Computed values

crystal  symmetry  system  method  remark  result
clean monoclinic ZrO2(-111) slab  -  C atom (bonded to 3 H and N; C-N 1.45 Å; one of 7 alike) of intact adsorbed Hf(NMe2)4, 0.75 nm⁻² coverage  r2SCAN ΔSCF on r2SCAN+rVV10 geometries  its lab check passed, but had no case like this  core-level C 1s binding energy (from the vacuum level of the adsorbate-free surface, calibrated to one measured line) 290.35 eV
gas-phase dissociation RuEt(CO)2 → RuEt(CO) + CO  -  -  ωB97M-V//ωB97X-D3(BJ)  not checked against measurements  bond dissociation energy at 0 K 1.73 eV
polar orthorhombic (Pca21) Hf0.5Zr0.5O2 with Al on 12.5% of the cation sites, Ce on 6.25% of the cation sites and compensating vacancies on 3.12% of the O sites  -  stress-free, one quasi-random Hf13Zr13Al4Ce2O62 cell, uniform polarization reversal through the tetragonal structure  HSE06 on r2SCAN+rVV10 geometries  not checked against measurements; the tetragonal structure is distorted; the reversed state isn't stable  barrier to reach the tetragonal phase 5.9 meV per formula unit
diamond cubic Si  Fd-3m  interstitial vanadium (V, which isn't a vacancy), in its lowest form at each charge  HSE  the spin is unsure  change in formation energy at a hydrostatic volume change of -1.5% (charge 0) 41 meV; change in formation energy at a hydrostatic volume change of +1.5% (charge 0) -39 meV; change in formation energy at -2% biaxial strain in the (001) plane (charge 0) 38 meV; change in formation energy at -1% strain under uniaxial stress along [110] (charge 0) 12 meV; change in formation energy at +1% strain under uniaxial stress along [110] (charge 0) -20 meV